Computed values

bcc indium; PW91; DOS near EF (about ±0.4 eV) 0.473 states/eV per atom
ZrTiSi₂ (zirconium titanium silicide) (Pmn2₁), Hf substitutional on Zr, under -3% of biaxial strain in the (001) plane (on the ordered crystal's own axes), 12.5% Hf; DFT-PBE; DOS near EF (about ±0.4 eV) 0.359 states/eV per atom